Relaxed structures from a DFT study of Cr at the Σ17 (530)[001] symmetric tilt grain boundary in bcc Mo

They can include metastable forms and reference structures, such as a clean host or a free molecule. Learned potentials proposed many of the starting structures, and made any amorphous part.

A periodic cell (CrMo143), relaxed in r2SCAN with the first 24 atoms held:
144
Lattice="9.4523 0 0 4.7262 9.186 0 0 0 26.3686" pbc="T T T"
Mo 3.284 4.9 0.523
Mo 6.435 4.9 0.523
Mo 9.585 4.9 0.523
Mo 4.811 7.105 0.649
Mo 7.962 7.105 0.649
Mo 11.112 7.105 0.649
Mo 2.116 0.154 1.606
Mo 5.267 0.154 1.606
Mo 8.418 0.154 1.606
Mo 3.649 2.293 1.946
Mo 6.8 2.293 1.946
Mo 9.951 2.293 1.946
Mo 6.012 6.886 24.422
Mo 9.163 6.886 24.422
Mo 12.314 6.886 24.422
Mo 4.479 4.747 24.763
Mo 7.63 4.747 24.763
Mo 10.781 4.747 24.763
Mo 2.448 2.512 25.72
Mo 5.598 2.512 25.72
Mo 8.749 2.512 25.72
Mo 0.921 0.307 25.845
Mo 4.072 0.307 25.845
Mo 7.223 0.307 25.845
Mo 5.049 4.444 2.585
Mo 8.2 4.445 2.586
Mo 11.351 4.445 2.586
Mo 3.484 6.638 3.047
Mo 6.635 6.638 3.046
Mo 9.786 6.638 3.047
Mo 5.147 8.757 3.649
Mo 8.298 8.757 3.649
Mo 11.449 8.757 3.65
Mo 1.993 1.771 4.182
Mo 5.144 1.771 4.182
Mo 8.295 1.771 4.182
Mo 3.544 3.915 4.706
Mo 6.695 3.916 4.706
Mo 9.846 3.916 4.706
Mo 5.116 6.077 5.244
Mo 8.267 6.077 5.245
Mo 11.418 6.077 5.245
Mo 6.703 8.229 5.799
Mo 9.854 8.228 5.799
Mo 13.004 8.229 5.799
Mo 3.555 1.207 6.323
Mo 6.705 1.207 6.324
Mo 9.855 1.209 6.325
Mo 1.969 3.369 6.882
Mo 5.12 3.368 6.88
Mo 8.271 3.37 6.883
Mo 3.548 5.531 7.405
Mo 6.701 5.531 7.409
Mo 9.849 5.531 7.408
Mo 5.134 7.684 7.957
Mo 8.286 7.681 7.961
Mo 11.436 7.682 7.964
Mo 1.979 0.662 8.496
Mo 5.134 0.658 8.496
Mo 8.282 0.663 8.498
Mo 3.527 2.804 9.02
Mo 6.684 2.808 9.024
Mo 9.829 2.813 9.028
Mo 5.098 5.007 9.547
Mo 8.272 5.003 9.579
Mo 11.382 4.997 9.567
Mo 6.773 7.122 10.155
Mo 9.921 7.101 10.167
Mo 13.068 7.124 10.153
Mo 0.478 0.138 10.609
Mo 3.63 0.129 10.606
Mo 6.78 0.139 10.617
Mo 5.016 2.286 11.247
Mo 1.844 2.309 11.256
Mo 8.197 2.325 11.253
Cr 9.694 4.392 11.545
Mo 3.386 4.43 11.577
Mo 6.558 4.43 11.578
Mo 8.644 6.58 12.538
Mo 5.455 6.674 12.552
Mo 11.752 6.659 12.58
Mo 6.974 8.868 12.656
Mo 10.107 8.852 12.655
Mo 13.268 8.871 12.656
Mo 10.821 4.312 13.615
Mo 4.586 4.284 13.697
Mo 7.748 4.267 13.692
Mo 3.051 2.096 13.818
Mo 6.207 2.078 13.827
Mo 9.368 2.087 13.824
Mo 5.765 9.031 14.778
Mo 8.906 9.04 14.781
Mo 12.061 9.038 14.784
Mo 4.227 6.895 15.124
Mo 7.381 6.891 15.122
Mo 10.528 6.894 15.126
Mo 2.803 4.748 15.722
Mo 9.118 4.749 15.747
Mo 5.968 4.745 15.752
Mo 4.381 2.557 16.21
Mo 7.535 2.552 16.216
Mo 10.688 2.56 16.196
Mo 2.723 0.43 16.819
Mo 5.871 0.43 16.819
Mo 9.026 0.43 16.819
Mo 5.88 7.413 17.349
Mo 9.029 7.415 17.351
Mo 12.182 7.415 17.351
Mo 4.327 5.268 17.866
Mo 7.482 5.269 17.873
Mo 10.634 5.268 17.867
Mo 2.757 3.11 18.404
Mo 5.907 3.108 18.41
Mo 9.06 3.108 18.408
Mo 1.174 0.954 18.962
Mo 4.325 0.954 18.965
Mo 7.476 0.953 18.965
Mo 4.324 7.972 19.491
Mo 7.474 7.973 19.492
Mo 10.626 7.972 19.491
Mo 5.906 5.812 20.046
Mo 9.058 5.812 20.045
Mo 12.209 5.812 20.044
Mo 4.33 3.648 20.57
Mo 7.482 3.647 20.572
Mo 10.632 3.648 20.571
Mo 2.747 1.494 21.124
Mo 5.898 1.493 21.126
Mo 9.049 1.493 21.125
Mo 5.9 8.517 21.664
Mo 9.051 8.517 21.665
Mo 12.202 8.516 21.664
Mo 4.355 6.37 22.188
Mo 7.505 6.37 22.189
Mo 10.657 6.37 22.189
Mo 2.785 4.17 22.718
Mo 5.936 4.17 22.719
Mo 9.087 4.17 22.718
Mo 1.121 2.048 23.325
Mo 4.271 2.048 23.324
Mo 7.422 2.048 23.325
Mo 7.414 9.039 23.783
Mo 10.565 9.039 23.783
Mo 13.716 9.039 23.783

A periodic cell (CrMo143, net moment 1.4 μB), relaxed in r2SCAN with the first 24 atoms held:
144
Lattice="9.4523 0 0 4.7262 9.186 0 0 0 26.3686" pbc="T T T"
Mo 3.284 4.9 0.523
Mo 6.435 4.9 0.523
Mo 9.585 4.9 0.523
Mo 4.811 7.105 0.649
Mo 7.962 7.105 0.649
Mo 11.112 7.105 0.649
Mo 2.116 0.154 1.606
Mo 5.267 0.154 1.606
Mo 8.418 0.154 1.606
Mo 3.649 2.293 1.946
Mo 6.8 2.293 1.946
Mo 9.951 2.293 1.946
Mo 6.012 6.886 24.422
Mo 9.163 6.886 24.422
Mo 12.314 6.886 24.422
Mo 4.479 4.747 24.763
Mo 7.63 4.747 24.763
Mo 10.781 4.747 24.763
Mo 2.448 2.512 25.72
Mo 5.598 2.512 25.72
Mo 8.749 2.512 25.72
Mo 0.921 0.307 25.845
Mo 4.072 0.307 25.845
Mo 7.223 0.307 25.845
Mo 5.048 4.441 2.585
Mo 8.199 4.441 2.584
Mo 11.349 4.442 2.585
Mo 3.482 6.635 3.046
Mo 6.633 6.636 3.046
Mo 9.783 6.636 3.045
Mo 5.144 8.752 3.647
Mo 8.295 8.753 3.649
Mo 11.446 8.753 3.649
Mo 1.99 1.766 4.181
Mo 5.141 1.766 4.183
Mo 8.291 1.766 4.182
Mo 3.54 3.909 4.705
Mo 6.69 3.909 4.705
Mo 9.841 3.91 4.705
Mo 5.111 6.071 5.242
Mo 8.262 6.07 5.241
Mo 11.413 6.071 5.244
Mo 6.697 8.223 5.798
Mo 9.848 8.223 5.799
Mo 12.997 8.223 5.799
Mo 3.548 1.2 6.325
Mo 6.698 1.2 6.324
Mo 9.847 1.2 6.322
Mo 1.962 3.358 6.881
Mo 5.112 3.358 6.881
Mo 8.264 3.359 6.88
Mo 3.539 5.522 7.404
Mo 6.69 5.522 7.403
Mo 9.841 5.524 7.405
Mo 5.125 7.675 7.957
Mo 8.277 7.673 7.955
Mo 11.427 7.678 7.964
Mo 5.125 0.649 8.503
Mo 1.973 0.652 8.498
Mo 8.268 0.651 8.503
Mo 3.518 2.79 9.03
Mo 6.665 2.792 9.026
Mo 9.819 2.791 9.022
Mo 5.085 4.992 9.549
Mo 8.238 4.994 9.546
Mo 11.389 4.994 9.549
Mo 6.761 7.111 10.151
Mo 9.915 7.12 10.169
Mo 13.058 7.119 10.15
Mo 0.473 0.116 10.604
Mo 3.634 0.102 10.607
Mo 6.753 0.122 10.648
Mo 5.002 2.241 11.294
Mo 1.853 2.27 11.267
Mo 8.155 2.272 11.259
Mo 3.386 4.419 11.586
Mo 6.531 4.414 11.579
Mo 9.686 4.417 11.584
Mo 11.723 6.674 12.547
Mo 5.442 6.663 12.554
Mo 8.599 6.67 12.573
Cr 10.162 8.773 12.65
Mo 7.005 8.86 12.658
Mo 13.267 8.862 12.656
Mo 4.582 4.285 13.712
Mo 7.726 4.283 13.704
Mo 10.881 4.287 13.712
Mo 3.014 2.113 13.886
Mo 6.175 2.076 13.858
Mo 9.321 2.101 13.878
Mo 8.948 9.07 14.704
Mo 12.064 9.046 14.769
Mo 5.766 9.056 14.767
Mo 4.239 6.906 15.126
Mo 7.397 6.916 15.118
Mo 10.532 6.914 15.107
Mo 2.822 4.764 15.766
Mo 5.975 4.762 15.761
Mo 9.121 4.763 15.759
Mo 4.391 2.564 16.226
Mo 7.539 2.559 16.219
Mo 10.69 2.56 16.228
Mo 2.747 0.435 16.796
Mo 5.881 0.436 16.808
Mo 9.037 0.438 16.817
Mo 5.889 7.432 17.347
Mo 9.039 7.436 17.335
Mo 12.19 7.43 17.351
Mo 4.341 5.281 17.879
Mo 7.492 5.281 17.875
Mo 10.641 5.283 17.875
Mo 2.767 3.113 18.414
Mo 5.918 3.114 18.413
Mo 9.068 3.116 18.414
Mo 1.184 0.96 18.965
Mo 4.333 0.96 18.963
Mo 7.483 0.961 18.965
Mo 4.332 7.982 19.492
Mo 7.484 7.983 19.487
Mo 10.633 7.982 19.49
Mo 5.915 5.822 20.047
Mo 9.065 5.823 20.044
Mo 12.216 5.821 20.048
Mo 4.337 3.653 20.574
Mo 7.488 3.654 20.574
Mo 10.638 3.654 20.574
Mo 2.754 1.498 21.126
Mo 5.904 1.498 21.126
Mo 9.055 1.498 21.128
Mo 5.905 8.522 21.665
Mo 9.056 8.521 21.664
Mo 12.206 8.522 21.665
Mo 4.359 6.374 22.19
Mo 7.51 6.375 22.189
Mo 10.661 6.375 22.19
Mo 2.788 4.173 22.719
Mo 5.939 4.173 22.719
Mo 9.09 4.174 22.718
Mo 1.122 2.051 23.326
Mo 4.273 2.05 23.326
Mo 7.425 2.051 23.326
Mo 7.416 9.041 23.783
Mo 10.566 9.042 23.783
Mo 13.717 9.041 23.784

A periodic cell (CrMo143), relaxed in r2SCAN with the first 24 atoms held:
144
Lattice="9.4523 0 0 4.7262 9.186 0 0 0 26.3686" pbc="T T T"
Mo 3.284 4.9 0.523
Mo 6.435 4.9 0.523
Mo 9.585 4.9 0.523
Mo 4.811 7.105 0.649
Mo 7.962 7.105 0.649
Mo 11.112 7.105 0.649
Mo 2.116 0.154 1.606
Mo 5.267 0.154 1.606
Mo 8.418 0.154 1.606
Mo 3.649 2.293 1.946
Mo 6.8 2.293 1.946
Mo 9.951 2.293 1.946
Mo 6.012 6.886 24.422
Mo 9.163 6.886 24.422
Mo 12.314 6.886 24.422
Mo 4.479 4.747 24.763
Mo 7.63 4.747 24.763
Mo 10.781 4.747 24.763
Mo 2.448 2.512 25.72
Mo 5.598 2.512 25.72
Mo 8.749 2.512 25.72
Mo 0.921 0.307 25.845
Mo 4.072 0.307 25.845
Mo 7.223 0.307 25.845
Mo 5.049 4.433 2.584
Mo 8.199 4.434 2.585
Mo 11.35 4.434 2.585
Mo 3.483 6.627 3.045
Mo 6.633 6.627 3.044
Mo 9.784 6.627 3.045
Mo 5.143 8.742 3.646
Mo 8.294 8.742 3.646
Mo 11.445 8.741 3.646
Mo 1.988 1.754 4.183
Mo 5.138 1.754 4.184
Mo 8.29 1.754 4.183
Mo 3.538 3.895 4.707
Mo 6.689 3.895 4.706
Mo 9.84 3.893 4.706
Mo 5.11 6.052 5.241
Mo 8.261 6.052 5.242
Mo 11.411 6.052 5.242
Mo 6.696 8.204 5.796
Mo 9.847 8.202 5.796
Mo 12.997 8.204 5.797
Mo 3.544 1.181 6.322
Mo 6.695 1.181 6.321
Mo 9.847 1.18 6.323
Mo 1.958 3.334 6.885
Mo 5.109 3.336 6.883
Mo 8.261 3.334 6.885
Mo 3.536 5.496 7.407
Mo 6.687 5.496 7.404
Mo 9.837 5.491 7.406
Mo 8.273 7.645 7.948
Mo 11.429 7.644 7.949
Mo 5.125 7.649 7.951
Mo 1.96 0.622 8.503
Mo 5.125 0.628 8.488
Mo 8.288 0.623 8.504
Mo 9.806 2.739 9.045
Mo 3.5 2.761 9.037
Mo 6.658 2.765 9.029
Mo 5.073 4.97 9.549
Mo 8.226 4.966 9.551
Mo 11.375 4.956 9.552
Mo 6.741 7.104 10.141
Mo 9.911 7.081 10.142
Mo 13.078 7.104 10.152
Cr 0.497 0.047 10.512
Mo 3.625 0.076 10.57
Mo 6.803 0.08 10.571
Mo 1.751 2.15 11.305
Mo 4.965 2.245 11.285
Mo 8.126 2.224 11.294
Mo 3.35 4.388 11.584
Mo 6.511 4.403 11.58
Mo 9.664 4.384 11.586
Mo 5.447 6.669 12.539
Mo 11.762 6.677 12.548
Mo 8.615 6.66 12.575
Mo 7.027 8.826 12.625
Mo 10.186 8.852 12.641
Mo 13.447 8.938 12.56
Mo 4.551 4.296 13.708
Mo 7.703 4.308 13.713
Mo 10.866 4.304 13.712
Mo 2.971 2.129 13.932
Mo 6.123 2.132 13.923
Mo 9.255 2.16 13.987
Mo 5.786 9.111 14.737
Mo 12.105 9.098 14.708
Mo 8.934 9.094 14.75
Mo 7.398 6.942 15.128
Mo 10.557 6.946 15.114
Mo 4.245 6.95 15.1
Mo 2.817 4.801 15.762
Mo 5.965 4.802 15.76
Mo 9.119 4.811 15.763
Mo 4.386 2.593 16.237
Mo 7.533 2.597 16.246
Mo 10.689 2.602 16.251
Mo 2.742 0.464 16.814
Mo 5.902 0.462 16.799
Mo 9.045 0.463 16.806
Mo 5.89 7.466 17.34
Mo 9.045 7.467 17.347
Mo 12.195 7.467 17.337
Mo 4.342 5.312 17.875
Mo 7.491 5.311 17.879
Mo 10.643 5.313 17.878
Mo 2.768 3.142 18.418
Mo 5.919 3.14 18.416
Mo 9.069 3.142 18.417
Mo 1.182 0.983 18.97
Mo 4.335 0.984 18.968
Mo 7.483 0.982 18.968
Mo 4.333 8.004 19.491
Mo 7.483 8.004 19.492
Mo 10.636 8.006 19.49
Mo 5.915 5.844 20.046
Mo 9.066 5.843 20.048
Mo 12.217 5.845 20.046
Mo 4.338 3.674 20.575
Mo 7.488 3.673 20.577
Mo 10.64 3.674 20.577
Mo 2.755 1.514 21.129
Mo 5.905 1.514 21.129
Mo 9.056 1.514 21.129
Mo 5.905 8.536 21.666
Mo 9.056 8.536 21.666
Mo 12.207 8.536 21.666
Mo 4.36 6.387 22.191
Mo 7.511 6.387 22.191
Mo 10.662 6.387 22.191
Mo 2.788 4.185 22.717
Mo 5.939 4.185 22.718
Mo 9.09 4.184 22.718
Mo 1.12 2.059 23.327
Mo 4.271 2.059 23.326
Mo 7.422 2.059 23.327
Mo 7.415 9.048 23.784
Mo 10.566 9.048 23.784
Mo 13.717 9.049 23.783

A periodic cell (CrMo143), relaxed in r2SCAN with the first 24 atoms held:
144
Lattice="9.4523 0 0 4.7262 9.186 0 0 0 26.3686" pbc="T T T"
Mo 3.284 4.9 0.523
Mo 6.435 4.9 0.523
Mo 9.585 4.9 0.523
Mo 4.811 7.105 0.649
Mo 7.962 7.105 0.649
Mo 11.112 7.105 0.649
Mo 2.116 0.154 1.606
Mo 5.267 0.154 1.606
Mo 8.418 0.154 1.606
Mo 3.649 2.293 1.946
Mo 6.8 2.293 1.946
Mo 9.951 2.293 1.946
Mo 6.012 6.886 24.422
Mo 9.163 6.886 24.422
Mo 12.314 6.886 24.422
Mo 4.479 4.747 24.763
Mo 7.63 4.747 24.763
Mo 10.781 4.747 24.763
Mo 2.448 2.512 25.72
Mo 5.598 2.512 25.72
Mo 8.749 2.512 25.72
Mo 0.921 0.307 25.845
Mo 4.072 0.307 25.845
Mo 7.223 0.307 25.845
Mo 5.048 4.443 2.584
Mo 8.2 4.443 2.585
Mo 11.351 4.443 2.585
Mo 3.484 6.636 3.045
Mo 6.634 6.637 3.046
Mo 9.785 6.637 3.045
Mo 5.147 8.755 3.648
Mo 8.298 8.754 3.648
Mo 11.448 8.753 3.647
Mo 1.992 1.77 4.183
Mo 5.143 1.768 4.181
Mo 8.294 1.768 4.181
Mo 3.543 3.914 4.706
Mo 6.693 3.912 4.704
Mo 9.845 3.914 4.705
Mo 5.114 6.074 5.241
Mo 8.266 6.074 5.242
Mo 11.416 6.072 5.244
Mo 6.7 8.226 5.795
Mo 9.852 8.222 5.797
Mo 13.002 8.222 5.798
Mo 3.553 1.204 6.32
Mo 6.704 1.2 6.321
Mo 9.854 1.206 6.321
Mo 1.967 3.374 6.889
Mo 5.117 3.365 6.876
Mo 8.272 3.365 6.875
Mo 3.531 5.522 7.418
Mo 6.695 5.528 7.398
Mo 9.862 5.523 7.415
Mo 5.131 7.681 7.953
Mo 8.288 7.678 7.955
Mo 11.436 7.662 7.963
Mo 1.978 0.66 8.488
Mo 5.13 0.653 8.49
Mo 8.28 0.656 8.489
Mo 3.512 2.816 9.012
Mo 6.675 2.799 9.013
Mo 9.84 2.819 9.013
Mo 5.081 5.006 9.534
Mo 8.257 5.003 9.531
Cr 11.392 5.006 9.525
Mo 6.766 7.122 10.145
Mo 9.946 7.083 10.14
Mo 13.048 7.101 10.144
Mo 0.478 0.134 10.597
Mo 3.629 0.13 10.596
Mo 6.779 0.122 10.599
Mo 1.858 2.295 11.227
Mo 5.005 2.291 11.24
Mo 8.162 2.29 11.244
Mo 9.722 4.436 11.537
Mo 3.353 4.45 11.516
Mo 6.544 4.428 11.566
Mo 8.611 6.667 12.544
Mo 5.45 6.67 12.559
Mo 11.76 6.676 12.601
Mo 6.971 8.873 12.649
Mo 10.117 8.873 12.649
Mo 13.272 8.87 12.651
Mo 4.561 4.3 13.67
Mo 7.733 4.292 13.695
Mo 10.875 4.293 13.687
Mo 3.049 2.097 13.832
Mo 6.194 2.105 13.839
Mo 9.35 2.098 13.837
Mo 8.912 9.049 14.779
Mo 5.762 9.051 14.779
Mo 12.062 9.057 14.78
Mo 4.229 6.908 15.126
Mo 7.379 6.905 15.123
Mo 10.53 6.907 15.127
Mo 2.815 4.76 15.747
Mo 5.961 4.758 15.741
Mo 9.117 4.758 15.755
Mo 4.383 2.566 16.211
Mo 7.533 2.566 16.218
Mo 10.686 2.563 16.216
Mo 2.724 0.438 16.82
Mo 5.874 0.439 16.821
Mo 9.025 0.439 16.821
Mo 5.88 7.424 17.352
Mo 9.03 7.425 17.353
Mo 12.181 7.426 17.352
Mo 4.332 5.278 17.872
Mo 7.481 5.278 17.874
Mo 10.634 5.278 17.875
Mo 2.759 3.116 18.41
Mo 5.909 3.117 18.41
Mo 9.06 3.116 18.413
Mo 1.175 0.961 18.967
Mo 4.326 0.962 18.967
Mo 7.476 0.961 18.968
Mo 4.325 7.98 19.493
Mo 7.475 7.98 19.493
Mo 10.626 7.98 19.494
Mo 5.907 5.819 20.047
Mo 9.058 5.819 20.047
Mo 12.21 5.82 20.047
Mo 4.331 3.654 20.573
Mo 7.481 3.653 20.573
Mo 10.633 3.654 20.574
Mo 2.748 1.498 21.127
Mo 5.898 1.499 21.127
Mo 9.049 1.498 21.127
Mo 5.9 8.521 21.666
Mo 9.051 8.521 21.666
Mo 12.202 8.521 21.666
Mo 4.356 6.374 22.19
Mo 7.506 6.374 22.19
Mo 10.657 6.374 22.191
Mo 2.785 4.173 22.719
Mo 5.936 4.173 22.719
Mo 9.087 4.173 22.719
Mo 1.12 2.051 23.326
Mo 4.271 2.051 23.326
Mo 7.422 2.051 23.326
Mo 7.414 9.041 23.784
Mo 10.565 9.041 23.784
Mo 13.716 9.041 23.783

A periodic cell (CrMo143, net moment 2.1 μB), relaxed in r2SCAN with the first 24 atoms held:
144
Lattice="9.4523 0 0 4.7262 9.186 0 0 0 26.3686" pbc="T T T"
Mo 3.284 4.9 0.523
Mo 6.435 4.9 0.523
Mo 9.585 4.9 0.523
Mo 4.811 7.105 0.649
Mo 7.962 7.105 0.649
Mo 11.112 7.105 0.649
Mo 2.116 0.154 1.606
Mo 5.267 0.154 1.606
Mo 8.418 0.154 1.606
Mo 3.649 2.293 1.946
Mo 6.8 2.293 1.946
Mo 9.951 2.293 1.946
Mo 6.012 6.886 24.422
Mo 9.163 6.886 24.422
Mo 12.314 6.886 24.422
Mo 4.479 4.747 24.763
Mo 7.63 4.747 24.763
Mo 10.781 4.747 24.763
Mo 2.448 2.512 25.72
Mo 5.598 2.512 25.72
Mo 8.749 2.512 25.72
Mo 0.921 0.307 25.845
Mo 4.072 0.307 25.845
Mo 7.223 0.307 25.845
Mo 5.048 4.444 2.583
Mo 8.199 4.445 2.583
Mo 11.349 4.444 2.584
Mo 3.482 6.64 3.045
Mo 6.633 6.64 3.044
Mo 9.784 6.638 3.041
Mo 5.145 8.757 3.645
Mo 8.297 8.758 3.649
Mo 11.446 8.758 3.648
Mo 1.991 1.77 4.179
Mo 5.142 1.772 4.18
Mo 8.292 1.771 4.178
Mo 3.542 3.916 4.701
Mo 6.692 3.915 4.701
Mo 9.843 3.919 4.707
Mo 5.113 6.077 5.241
Mo 8.264 6.078 5.237
Mo 11.414 6.078 5.237
Mo 6.699 8.23 5.796
Mo 9.85 8.228 5.792
Mo 13.001 8.231 5.796
Mo 3.551 1.21 6.32
Mo 6.703 1.21 6.32
Mo 9.852 1.207 6.319
Mo 1.964 3.37 6.87
Mo 5.115 3.365 6.878
Mo 8.267 3.369 6.87
Mo 3.542 5.532 7.396
Mo 6.694 5.532 7.396
Mo 9.845 5.548 7.417
Mo 11.44 7.688 7.943
Mo 5.131 7.687 7.953
Mo 8.278 7.688 7.953
Mo 5.127 0.637 8.497
Mo 1.975 0.665 8.489
Mo 8.274 0.665 8.49
Mo 3.522 2.809 9.016
Mo 6.671 2.809 9.014
Mo 9.824 2.807 9.013
Mo 5.091 5.015 9.54
Mo 8.236 4.998 9.533
Mo 11.397 5.004 9.533
Mo 6.785 7.127 10.144
Mo 13.037 7.127 10.142
Cr 9.91 7.113 10.157
Mo 0.474 0.132 10.599
Mo 3.622 0.136 10.604
Mo 6.78 0.143 10.602
Mo 1.854 2.288 11.25
Mo 5.011 2.285 11.241
Mo 8.163 2.29 11.249
Mo 3.395 4.434 11.573
Mo 6.541 4.435 11.575
Mo 9.707 4.464 11.556
Mo 5.429 6.677 12.53
Mo 8.591 6.644 12.629
Mo 11.746 6.657 12.584
Mo 10.101 8.825 12.625
Mo 6.968 8.871 12.648
Mo 13.26 8.87 12.65
Mo 4.59 4.283 13.703
Mo 7.737 4.274 13.702
Mo 10.881 4.282 13.699
Mo 3.052 2.092 13.85
Mo 6.2 2.071 13.842
Mo 9.358 2.086 13.831
Mo 5.766 9.038 14.78
Mo 12.064 9.038 14.784
Mo 8.922 9.05 14.776
Mo 4.235 6.896 15.125
Mo 7.383 6.9 15.123
Mo 10.535 6.898 15.136
Mo 2.822 4.749 15.757
Mo 5.973 4.746 15.763
Mo 9.123 4.747 15.758
Mo 7.539 2.549 16.221
Mo 4.388 2.554 16.224
Mo 10.689 2.553 16.222
Mo 2.731 0.428 16.821
Mo 5.879 0.429 16.825
Mo 9.03 0.429 16.823
Mo 5.884 7.415 17.357
Mo 9.035 7.418 17.355
Mo 12.187 7.416 17.357
Mo 4.336 5.27 17.879
Mo 7.488 5.27 17.878
Mo 10.638 5.269 17.879
Mo 2.763 3.107 18.415
Mo 5.914 3.107 18.417
Mo 9.065 3.107 18.416
Mo 1.18 0.953 18.97
Mo 4.33 0.953 18.971
Mo 7.482 0.953 18.97
Mo 4.33 7.973 19.495
Mo 7.48 7.973 19.496
Mo 10.631 7.973 19.496
Mo 5.912 5.812 20.052
Mo 9.063 5.813 20.051
Mo 12.213 5.812 20.051
Mo 4.335 3.647 20.577
Mo 7.486 3.647 20.577
Mo 10.636 3.647 20.577
Mo 2.751 1.493 21.13
Mo 5.902 1.493 21.131
Mo 9.052 1.492 21.13
Mo 5.903 8.517 21.668
Mo 9.054 8.517 21.668
Mo 12.205 8.517 21.668
Mo 4.358 6.37 22.192
Mo 7.508 6.37 22.192
Mo 10.659 6.37 22.192
Mo 2.788 4.169 22.721
Mo 5.938 4.17 22.722
Mo 9.089 4.169 22.721
Mo 1.122 2.048 23.328
Mo 4.273 2.048 23.328
Mo 7.424 2.049 23.328
Mo 7.415 9.038 23.785
Mo 10.566 9.038 23.785
Mo 13.717 9.039 23.785

A periodic cell (CrMo143, net moment 2.1 μB), relaxed in r2SCAN with the first 24 atoms held:
144
Lattice="9.4523 0 0 4.7262 9.186 0 0 0 26.3686" pbc="T T T"
Mo 3.284 4.9 0.523
Mo 6.435 4.9 0.523
Mo 9.585 4.9 0.523
Mo 4.811 7.105 0.649
Mo 7.962 7.105 0.649
Mo 11.112 7.105 0.649
Mo 2.116 0.154 1.606
Mo 5.267 0.154 1.606
Mo 8.418 0.154 1.606
Mo 3.649 2.293 1.946
Mo 6.8 2.293 1.946
Mo 9.951 2.293 1.946
Mo 6.012 6.886 24.422
Mo 9.163 6.886 24.422
Mo 12.314 6.886 24.422
Mo 4.479 4.747 24.763
Mo 7.63 4.747 24.763
Mo 10.781 4.747 24.763
Mo 2.448 2.512 25.72
Mo 5.598 2.512 25.72
Mo 8.749 2.512 25.72
Mo 0.921 0.307 25.845
Mo 4.072 0.307 25.845
Mo 7.223 0.307 25.845
Mo 5.048 4.446 2.582
Mo 8.198 4.445 2.582
Mo 11.349 4.447 2.583
Mo 3.482 6.641 3.042
Mo 6.633 6.642 3.042
Mo 9.784 6.64 3.042
Mo 5.145 8.76 3.647
Mo 8.296 8.76 3.646
Mo 11.447 8.76 3.647
Mo 1.991 1.775 4.177
Mo 5.143 1.777 4.177
Mo 8.294 1.776 4.18
Mo 3.54 3.921 4.703
Mo 6.692 3.921 4.7
Mo 9.843 3.921 4.703
Mo 5.113 6.081 5.236
Mo 8.264 6.08 5.237
Mo 11.415 6.083 5.238
Mo 6.698 8.238 5.796
Mo 9.85 8.236 5.79
Mo 13.001 8.235 5.792
Mo 3.548 1.215 6.316
Mo 6.699 1.215 6.319
Mo 9.851 1.216 6.317
Mo 1.963 3.376 6.873
Mo 5.115 3.376 6.874
Mo 8.265 3.376 6.875
Mo 3.54 5.541 7.4
Mo 6.691 5.539 7.397
Mo 9.843 5.54 7.397
Mo 5.128 7.695 7.946
Mo 8.277 7.692 7.946
Mo 11.429 7.691 7.956
Mo 1.973 0.685 8.498
Mo 5.125 0.671 8.483
Mo 8.276 0.671 8.487
Mo 3.528 2.817 9.016
Mo 6.672 2.816 9.018
Mo 9.817 2.818 9.013
Mo 5.091 5.019 9.544
Mo 8.245 5.018 9.547
Mo 11.392 4.995 9.549
Mo 6.759 7.137 10.141
Mo 9.913 7.14 10.138
Mo 13.063 7.143 10.143
Mo 0.465 0.136 10.597
Mo 3.624 0.133 10.588
Mo 6.769 0.154 10.601
Mo 4.982 2.299 11.245
Mo 8.19 2.298 11.244
Cr 1.868 2.275 11.253
Mo 6.546 4.435 11.577
Mo 3.4 4.456 11.586
Mo 9.695 4.455 11.584
Mo 5.432 6.675 12.548
Mo 8.561 6.68 12.513
Mo 11.713 6.685 12.505
Mo 6.952 8.912 12.64
Mo 10.111 8.879 12.653
Mo 13.262 8.875 12.653
Mo 4.596 4.27 13.7
Mo 7.751 4.282 13.701
Mo 10.919 4.254 13.693
Mo 6.219 2.085 13.833
Mo 3.053 2.068 13.914
Mo 9.357 2.082 13.85
Mo 5.763 9.034 14.78
Mo 8.907 9.023 14.785
Mo 12.06 9.024 14.783
Mo 4.23 6.886 15.12
Mo 7.378 6.887 15.116
Mo 10.532 6.878 15.117
Mo 2.825 4.741 15.769
Mo 5.975 4.736 15.762
Mo 9.13 4.735 15.764
Mo 4.393 2.544 16.226
Mo 7.541 2.542 16.22
Mo 10.693 2.543 16.232
Mo 2.727 0.418 16.829
Mo 5.878 0.418 16.825
Mo 9.03 0.419 16.823
Mo 5.884 7.408 17.353
Mo 9.034 7.405 17.354
Mo 12.185 7.408 17.355
Mo 4.338 5.262 17.881
Mo 7.49 5.261 17.878
Mo 10.639 5.261 17.881
Mo 2.765 3.099 18.421
Mo 5.917 3.098 18.42
Mo 9.066 3.098 18.419
Mo 1.179 0.944 18.973
Mo 4.33 0.945 18.971
Mo 7.482 0.945 18.971
Mo 4.329 7.966 19.496
Mo 7.48 7.965 19.497
Mo 10.63 7.965 19.495
Mo 5.913 5.808 20.052
Mo 9.063 5.807 20.051
Mo 12.214 5.807 20.052
Mo 4.335 3.641 20.579
Mo 7.486 3.641 20.577
Mo 10.636 3.641 20.578
Mo 2.751 1.487 21.131
Mo 5.902 1.487 21.132
Mo 9.052 1.487 21.131
Mo 5.904 8.511 21.669
Mo 9.054 8.511 21.669
Mo 12.205 8.512 21.668
Mo 4.358 6.366 22.191
Mo 7.508 6.366 22.191
Mo 10.659 6.366 22.192
Mo 2.787 4.166 22.723
Mo 5.938 4.166 22.722
Mo 9.089 4.166 22.723
Mo 1.122 2.045 23.329
Mo 4.272 2.045 23.329
Mo 7.423 2.045 23.328
Mo 7.416 9.036 23.786
Mo 10.567 9.036 23.786
Mo 13.717 9.036 23.786
